Computed values

| Crystal | Space group | Case | Functional | Result | observed |
|---|---|---|---|---|---|
| ordered Zr$_{0.75}$Ti$_{0.25}$S$_2$ | R-3m | sheet, 3 layers | HSE06+D3 | computed minimum direct band gap 1.409 eV | - |
| Hf1 O8 W2 | P-3m1 | sheet, 3 layers | HSE06+D3 | computed minimum direct band gap 5.351 eV | - |
| Ba2ZnSn | P21/m | (010) surface, 12.0 Å film | HISS | computed minimum direct band gap 0.307 eV | - |
| Br1 Cs1 F6 | R-3m | - | r2SCAN-L | computed minimum direct band gap 3.912 eV | - |
| Hg1 Se1 | Pnma | sheet, 1 layer | HSE06+D3 | computed minimum direct band gap 1.814 eV; hole effective mass (harmonic mean over directions) 0.308 m0 | bulk Hg1 Se1 (F-43m): band gap = 0.0 eV (zero-gap material) |
| K1 O2 Tl1 | R-3m | (11-20) surface, 8.6 Å film | hybrid DFT (HSE06) | computed minimum direct band gap 2.680 eV | - |
| Lu2 O5 Zr1 | Cmcm | (001) surface, 16.1 Å film | HISS+SOC | computed minimum direct band gap 5.228 eV | - |
| K1 P1 Pb1 | P6$_3$mc | - | hybrid DFT (HSE06) | computed minimum direct band gap 0.992 eV | - |
| Cu1 Sc1 Sr1 Te3 | P2$_1$/m | (010) surface, 10.5 Å film | HSEsol | computed minimum direct band gap 1.319 eV | - |
| Al1 Hf2 Pt2 Sb1 | I-42d | - | HISS+SOC | computed minimum direct band gap 1.301 eV; hole effective mass (harmonic mean over directions) 0.408 m0 | - |
| ordered Cd$_{0.5}$Zn$_{0.5}$S | Pmc2$_1$ | - | HISS | computed minimum direct band gap 3.096 eV | - |
| IrPTe | Pca21 | (010) surface, 12.1 Å film | GW (G₀W₀@r2SCAN) | computed minimum direct band gap 1.376 eV | - |
| Ag2 Sr1 Te2 | C2/c | (001) surface, 10.1 Å film | hybrid DFT (HSE06) | computed minimum direct band gap 2.322 eV | - |
| Mg1 Se1 Te3 Zn3 | Cm | (010) surface, 6.4 Å film | hybrid DFT (HSE06) | computed minimum direct band gap 3.014 eV | - |
| Cd1 S2 Te2 Zn3 | P3m1 | (11-20) surface, 8.3 Å film | HISS+SOC | computed minimum direct band gap 2.744 eV | - |
| RbKMgH4 | I4mm | (100) surface, 8.1 Å film | DFT (r2SCAN) | computed minimum direct band gap 3.184 eV | - |
| MgHg2S3 | Imm2 | (010) surface, 6.1 Å film | hybrid DFT (HSE06) | computed minimum direct band gap 2.486 eV | - |
| scheelite LiYF$_4$ | - | (001) surface, 5.3 Å film | DFT (r2SCAN) | computed minimum direct band gap 7.802 eV | bulk LiYF4 (I41/a): band gap = 10.5 eV |
| As1 S2 | C2 | sheet, 1 layer | optB86b-vdW | computed minimum direct band gap 2.505 eV | - |
| Ag1 As1 Ba1 Te3 | P2$_1$/m | (110) surface, 11.6 Å film | DFT (r2SCAN) | computed minimum direct band gap 1.103 eV | - |
| RbNbCl6 | R-3m | (11-20) surface, 14.4 Å film | HSE12s | computed minimum direct band gap 3.345 eV | - |
| Br2 F1 Y1 | Immm | sheet, 2 layers | HSEsol | computed minimum direct band gap 5.057 eV | - |
| HfSn2Se6 | P-31m | sheet, 1 layer | r2SCAN+D3(BJ) | computed minimum direct band gap 0.988 eV | - |
| Ba2 O6 Sr1 W1 | C2/m | (010) surface, 9.0 Å film | r2SCAN+D3(BJ)-ATM | computed minimum direct band gap 2.786 eV | - |
| C1 K1 N1 S1 | - | (010) film, about 13 Å thick, with Te for the outermost S | HSE06@PBE | computed minimum direct band gap 4.626 eV | - |
| Y2PdAs2 | P63mc | (11-20) surface, 4.2 Å film | hybrid DFT (HSE06) | computed minimum direct band gap 1.294 eV | - |
| Ag2 Be1 Sn1 Te4 | I-42m | (100) surface, 12.1 Å film | SOGGA | computed minimum direct band gap 0.619 eV | - |
| Ag1 Sc1 Te2 | P2/m | - | HSE12s | computed minimum direct band gap 1.528 eV | - |
| Cd1 I4 Pb1 | C2/m | - | vdW-DF-cx | computed minimum direct band gap 2.568 eV | - |
| Cd1 Hg2 Se2 Te1 | Cmc2$_1$ | (110) surface, 19.8 Å film | DFT-PBEsol | computed minimum direct band gap 0.353 eV | - |
| Au1 Cl1 Fr1 I2 | I4/mmm | - | HISS | computed minimum direct band gap 1.538 eV | - |
| Be1 Hg1 S2 | Pmn2$_1$ | (010) surface, 7.6 Å film | hybrid DFT (HSE06) | computed minimum direct band gap 2.364 eV | - |